First-principles data

compound	space group	functional	remark	result
Sr2CdBr6	#147	DFT-HSE06	-	computed minimum direct energy gap 3.90 eV; computed band gap with SOC 3.77 eV; computed smallest direct gap including spin–orbit coupling (SOC) 3.77 eV
Nd3CuSnS7	#173	DFT-HSE06	4f levels left out	computed minimum direct energy gap 2.75 eV; computed band gap with SOC 2.73 eV; computed smallest direct gap including spin–orbit coupling (SOC) 2.73 eV
CaMo5O8	#14	r2SCAN+U	-	computed minimum direct energy gap 1.50 eV
(C6H6O2)(C10H2N4)	#2	DFT-HSE06	-	computed minimum direct energy gap 1.67 eV; computed band gap with SOC 1.53 eV
RbNbOBr2Cl2	#5	DFT-HSE06	-	computed minimum direct energy gap 3.16 eV; computed band gap with SOC 2.95 eV
C10H18O3	#2	DFT-HSE06	-	computed minimum direct energy gap 6.82 eV; computed band gap with SOC 6.76 eV
GdTeBr	#59	DFT-HSE06	-	computed minimum direct energy gap 2.21 eV; computed band gap with SOC 1.93 eV
BaCu2MnBr8	C2/m	r2SCAN+U+rVV10	-	computed minimum direct energy gap 0.15 eV
K3Sc3TcO8	#166	DFT-HSE06	-	computed minimum direct energy gap 3.56 eV
Tl3Y3HfS8	#166	r2SCAN+rVV10	-	computed minimum direct energy gap 1.38 eV; computed band gap with SOC 1.33 eV
MgNiCm2O6	#148	DFT-HSE06	-	computed minimum direct energy gap 2.97 eV; computed band gap with SOC 2.24 eV
Ca2ZnMoO6	#146	DFT-HSE06	-	computed minimum direct energy gap 3.89 eV; computed band gap with SOC 3.87 eV
Rb5Tl3O	Cmcm	DFT-HSE06	-	computed minimum direct energy gap 0.44 eV; computed band gap with SOC 0.39 eV; computed smallest direct gap including spin–orbit coupling (SOC) 0.54 eV
AgBiGe2Se6	#15	DFT-HSE06	-	computed minimum direct energy gap 1.49 eV; computed band gap with SOC 0.94 eV; computed smallest direct gap including spin–orbit coupling (SOC) 1.26 eV
C28H28P6	#2	DFT-HSE06	-	computed minimum direct energy gap 3.90 eV; computed band gap with SOC 3.88 eV
C13H15F3N2OS	#4	DFT-HSE06	-	computed minimum direct energy gap 4.98 eV; computed band gap with SOC 4.95 eV